formula; system; functional; remark; EF − EV at the interface that the polarisation points away from [eV]; EF − EV at the interface that the polarisation points towards [eV]
a shorted capacitor of polar (Pca21) ZrO2 (001) between NiO2-ended LaNiO3(001) electrodes; 8 cation planes thick, cubic perovskite LaNiO3 strained to fit the film, abrupt single-domain model, polarization counted from cubic fluorite; PBEsol with a finer k-mesh on r2SCAN+rVV10 geometries; "the same calculation in HSE06 missed its lab check; the electrode is strained by up to 5.7%; an electrode reconstructed; sensitive to spin; carriers spilled into the film in r2SCAN+rVV10, so barriers and fields reflect a pinned band edge, not the interface"; 0.14; 0.12